Simulation summary

| Formula | Case | Method | Remark | Result |
|---|---|---|---|---|
| gaseous TaCl(OMe) | name: chloro(methoxo)tantalum | ωB97X-D3(BJ) | a ground state's spin is unsure | zero-point energy correction 1.171 eV; smallest harmonic wavenumber 30 cm⁻¹; largest harmonic wavenumber 3142 cm⁻¹ |
| gaseous IrH2⁺ | triplet, cation of: iridium dihydride | ωB97X-D3(BJ) | - | zero-point energy correction 0.338 eV |
| gaseous GaCl2(OSiMe3) | name: dichloro(trimethylsiloxo)gallium | ωB97X-D3(BJ) | - | zero-point energy correction 3.236 eV |
| gaseous GeMe3(SMe) | name: (methanethiolato)trimethylgermane | ωB97X-D3(BJ) | - | zero-point energy correction 4.081 eV |